4H-silicon carbide in P6_3mc, no. 186, Mo(C) defect, polytype 4H, h site, charge q = +2, relaxed off-site into a configuration resembling Mo_i–V_C, free-carrier scattering omitted, defect density 1e20/cm³, directional average by PBEsol (partly with r²SCAN force constants) + T-matrix and Boltzmann transport (remark: the same calculation in r2SCAN missed its lab check on dopants that give free carriers; from a small supercell, whose images affect the defect strongly) -> lattice thermal conductivity at 300 K with defect scattering from the mass difference only 165 W/m-K